Computed values

Calculations on layered hexagonal GaN alloyed with Li and Nb (4.17% and 4.17% of the cation sublattice, respectively), flat layers imposed (zero stress, one Ga$_{44}$Li$_{2}$Nb$_{2}$N$_{48}$ special quasirandom structure (SQS)) with r²SCAN+rVV10 yield an ECN(N) of 3.6 and a mean bond length around N of 1.945 Å.